First-principles data

Crystal, Space group, Case, Functional, Formation energy [eV/atom]
Mo2SeI2, P1, no spin, DFT (r2SCAN), -0.47